Crystal & Space group & System & Functional & Remark & Result \\
\hline
Fe4Co8In3Ga & Pm-3m, cubic & - & GGA-PBEsol & - & density of states within about 0.4 eV of the Fermi level 0.600 states/eV per atom; spin polarisation near the Fermi level -25.20 %; largest spin moment on one atom 2.891 μB; energy of mixing from FeCo2Ga and FeCo2In in the Fm-3m structure 4.370 meV/atom \\
SrPdAs & P6_3/mmc, hexagonal & Ag-for-Pd substitution (Ag_{Pd}), 1/8 substitution & MGGAC & doubtful & density of states within about 0.4 eV of the Fermi level 0.390 states/eV per atom \\
SnGe & P-4m2, tetragonal & Sb-for-Sn substitution (Sb_{Sn}) (site 1 of 2), 1/16 substitution & DFT-LDA & - & density of states within about 0.4 eV of the Fermi level 0.151 states/eV per atom \\
B2 NpTe & - & - & r²SCAN & - & density of states within about 0.4 eV of the Fermi level 1.165 states/eV per atom; spin polarisation near the Fermi level 89.64 %; largest spin moment on one atom 4.412 μB \\
Ru3RhAl4 & P4/mmm, tetragonal & - & GGA-PBEsol & doubtful & density of states within about 0.4 eV of the Fermi level 0.578 states/eV per atom \\
Pd9CuSn2 & P4/mmm, tetragonal & Ag-for-Pd substitution (Ag_{Pd}) (site 1 of 4), 1/18 substitution & GGA-PBEsol & - & density of states within about 0.4 eV of the Fermi level 0.755 states/eV per atom \\
Hf3Ti2In3 & P6_3/mcm, hexagonal & Mg-for-In substitution (Mg_{In}), 16.7% Mg substitution & r²SCAN & - & density of states within about 0.4 eV of the Fermi level 1.095 states/eV per atom \\
Ni2Pt2Al5Si3 & Fmm2 & - & DFT-LDA & - & density of states within about 0.4 eV of the Fermi level 0.322 states/eV per atom \\
Zr2MoRh & Fm-3m, cubic & neutral antisite Mo on the Zr sublattice (Mo_{Zr}), periodic cell with 32 atoms & LAK & doubtful & density of states within about 0.4 eV of the Fermi level 0.601 states/eV per atom \\
SrMg4Zn & Pmma, orthorhombic & - & HSE03 & - & density of states within about 0.4 eV of the Fermi level 0.427 states/eV per atom \\
Sr2Ag4ZnSn3 & P-4m2, tetragonal & neutral Ag vacancy (V_{Ag}) (site 3 of 3), periodic cell with 30 atoms & r2SCAN+SOC & - & density of states within about 0.4 eV of the Fermi level 0.433 states/eV per atom \\
Hf3NbV8 & Cm, monoclinic & - & BEEF-vdW & - & density of states within about 0.4 eV of the Fermi level 1.770 states/eV per atom \\
Ti6MoW3Rh2 & I4mm & - & r²SCAN & - & density of states within about 0.4 eV of the Fermi level 0.948 states/eV per atom; energy of mixing from Ti3Mo2Rh and Ti3W2Rh in the P4/mmm structure -0.186 meV/atom \\
In3Al5N6P2 & P3m1, trigonal & - & HSE & - & density of states within about 0.4 eV of the Fermi level 0.039 states/eV per atom \\
MgMnP & P4/nmm, tetragonal & Sn-for-Mg substitution (Sn_{Mg}), 1/8 substitution & GGA-PBEsol & - & density of states within about 0.4 eV of the Fermi level 0.629 states/eV per atom; spin polarisation near the Fermi level -21.23 %; net spin moment of the cell 9.131 μB; largest spin moment on one atom 1.453 μB \\
CaCo6Sb4 & P-6m2, hexagonal & neutral Co vacancy (V_{Co}) (11-fold site), periodic cell with 33 atoms & r²SCAN & - & density of states within about 0.4 eV of the Fermi level 0.570 states/eV per atom; spin polarisation near the Fermi level -22.93 %; net spin moment of the cell 16.78 μB; largest spin moment on one atom 1.425 μB \\
Ta5VSn2 & P-4m2, tetragonal & Mn-for-vanadium substitution (Mn_{V}), 1/4 substitution & GGA-PBEsol & - & density of states within about 0.4 eV of the Fermi level 1.005 states/eV per atom; spin polarisation near the Fermi level -5.10 %; net spin moment of the cell 1.132 μB; largest spin moment on one atom 1.532 μB \\
Pd2AuBi4 & R-3m, rhombohedral & - & r²SCAN & - & density of states within about 0.4 eV of the Fermi level 0.399 states/eV per atom \\
LaFe2 & Fd-3m & - & HSEsol & - & density of states within about 0.4 eV of the Fermi level 0.667 states/eV per atom; spin polarisation near the Fermi level -25.22 %; largest spin moment on one atom 2.910 μB \\
Cu6InSi & Pmm2, orthorhombic & neutral Cu vacancy (V_{Cu}) (site 1 of 4), periodic cell with 32 atoms & HSE & - & density of states within about 0.4 eV of the Fermi level 0.245 states/eV per atom \\
Fe6Ge2P & P-62m, hexagonal & neutral Ge vacancy (V_{Ge}), periodic cell with 27 atoms & OFR2 & - & density of states within about 0.4 eV of the Fermi level 0.607 states/eV per atom; spin polarisation near the Fermi level -62.11 %; net spin moment of the cell 37.59 μB; largest spin moment on one atom 2.550 μB \\
TaNbC2 & P4/nmm, tetragonal & neutral antisite Nb on the Ta sublattice (Nb_{Ta}), periodic cell with 32 atoms & rev-vdW-DF2 & - & density of states within about 0.4 eV of the Fermi level 0.345 states/eV per atom \\
IrCu2Al9 & P4/mmm, tetragonal & Sn-for-Al substitution (Sn_{Al}) (site 4 of 4), 1/36 substitution & HSE & - & density of states within about 0.4 eV of the Fermi level 0.276 states/eV per atom \\
Ta6WMo & I4/mmm, tetragonal & - & HSEsol & - & density of states within about 0.4 eV of the Fermi level 0.896 states/eV per atom \\